Calculated properties

ZrHfO4 (space group Pc), oxygen divacancy (V_O–V_O), polar orthorhombic phase, Hf and Zr in alternate (001) planes, charge -1, spin 1/2, on the O site with 2 Hf and 2 Zr at a mean 2.19 Å and the O site with 2 Hf and 2 Zr at a mean 2.19 Å, about C1 symmetry, nucleus: Zr with 6 O at 2.09 to 2.33 Å, 3.44 Å from the atom with the most spin by r2SCAN on HSE06 geometries (remark: hardly checked against measurements for such a metal; this charge is never the stable one; the orbital term is left out, and may be large; the isotropic part lacks core polarization; in a test radical the isotropic part was over 25% off the all-electron value) → axial hyperfine parameter b of ⁹¹Zr (defined by A∥ = a + 2b) 1.91 MHz
monoclinic ZrO2 (space group P21/c), interstitial F next to interstitial H, charge +1, spin 1/2, about C1 symmetry, nucleus: Zr with 7 O at 2.06 to 2.33 Å and 1 F at 2.25 Å, 2.23 Å from the atom with the most spin by DD-PBE0 on HSE06 geometries (remark: the isotropic part lacks core polarization) → axial hyperfine parameter b of ⁹¹Zr (defined by A∥ = a + 2b) -1.33 MHz